{"formula": "CdSiCS", "sg": "P3m1", "xc": "DFT-PBEsol", "remark": "doubtful", "one-third of the trace of the high-frequency dielectric tensor": 9.359, "n_avg (long-wavelength limit, mean over directions)": 3.059}
{"formula": "rhombohedral ordered CdS0.6Se0.4", "sg": "R3m", "xc": "DFT-PBEsol", "lowest zone-center optical phonon frequency (negative if imaginary) [1/cm]": 24.96}
{"formula": "orthorhombic In7PAs3Sb3", "sg": "Imm2", "case": "-3% (001) biaxial strain", "xc": "DFT-PBE", "cell length a [Å]": 4.361, "b lattice parameter [Å]": 4.361, "cell parameter along the c axis [Å]": 45.70, "crystal density [g/cm³]": 5.443, "mean nearest-neighbour distance [Å]": 2.693, "minimum distance from As to its nearest neighbors [Å]": 2.676}
{"formula": "monoclinic B6N5P", "sg": "Cm", "case": "-1.5% (001) biaxial strain", "xc": "rev-vdW-DF2", "remark": "doubtful: a label or description may not fit the structure that was computed", "electronic density of states near the Fermi level (within about 0.4 eV) [states/eV per atom]": 0.122, "elastic strain energy [meV per atom]": 6.938, "average in-plane stress (tensile positive) [GPa]": -6.138}
{"formula": "Mg7Nb4V2", "sg": "R-3m", "xc": "DFT-PBE", "net spin moment [Bohr magnetons per atom]": 0.00}
{"formula": "rhombohedral Mo3Fe3Al2", "sg": "R-3m", "xc": "PW91", "net spin moment [Bohr magnetons per atom]": 0.22}
{"formula": "monoclinic ZrMoSe4", "sg": "P2/m", "xc": "MACE-MPA-0 (machine-learned potential)", "remark": "doubtful: it includes the strain energy of another functional's geometry", "formation energy from the elements [eV atom⁻¹]": -0.84}
{"formula": "hexagonal NbSbI", "sg": "P-6m2", "xc": "DFT-PBE", "electronic density of states near the Fermi level (within about 0.2 eV) [states/eV per atom]": 0.624}
{"formula": "GeBi2S2Te2", "case": "atomically thin sheet, uniaxial strain of +3.2% in the sheet plane, transverse to the shortest primitive vector, no Poisson relaxation", "xc": "DFT-PBE", "remark": "doubtful", "electron affinity [eV]": 4.93}
{"formula": "orthorhombic Al3BSb2As2", "sg": "Pmm2", "xc": "SevenNet-0 (machine-learned potential)", "lowest zone-center optical phonon frequency (negative if imaginary) [1/cm]": 57.75}
{"formula": "tetragonal HfCrN2", "sg": "P4/mmm", "case": "cell parameters taken from TiCrN2", "xc": "DFT-PBEsol", "mean nearest-neighbour distance [Å]": 2.066, "avg. NN distance at the Hf site (6 neighbors) [Å]": 2.075}
{"formula": "monoclinic GeSSe", "sg": "P21/m", "case": "cell parameters taken from SnSSe", "xc": "DFT-r2SCAN", "computed electronic band gap [eV]": 0.21}
{"formula": "WMoTe4", "sg": "P-6m2", "case": "-1.6% biaxial strain in the (0001) plane", "xc": "HSE06@PBE", "computed electronic band gap [eV]": 1.06}
{"formula": "rhombohedral ordered In0.2Ga0.4Al0.4Sb", "sg": "R3m", "xc": "DFT-PBEsol", "cell length a [Å]": 4.397, "cell parameter along the c axis [Å]": 53.85, "crystal density [g/cm³]": 5.067, "mean nearest-neighbour distance [Å]": 2.671, "minimum distance from In to its nearest neighbors [Å]": 2.755, "first-shell In bond distance (max.) [Å]": 2.814}
{"formula": "alpha-CTa2", "xc": "DFT (LDA)", "electronic density of states near the Fermi level (within about 0.2 eV) [states/eV per atom]": 0.236, "avg. Fermi velocity v_F [10⁵ m/s]": 4.394}
{"formula": "tetragonal CoCu2", "sg": "I4/mmm", "case": "-1% (110) biaxial strain", "xc": "vdW-DF-cx", "volume per atom [Å³ per atom]": 11.1}